r2SCAN+U run on orthorhombic CaCrO3 in Pnma finished: energy of the lowest non-ferromagnetic order relative to the ferromagnetic state = -13 meV per magnetic atom
r2SCAN run on triclinic AgCoF6 in P-1 finished: energy of the lowest non-ferromagnetic order relative to the ferromagnetic state = 18 meV per magnetic atom
r2SCAN run on cubic ZnMnCr4S8 in F-43m finished: energy of the lowest non-ferromagnetic order relative to the ferromagnetic state = -3 meV per magnetic atom
r2SCAN0 run on monoclinic LuMoO4 in P2/c finished: energy of the lowest non-ferromagnetic order relative to the ferromagnetic state = -5.2 meV per magnetic atom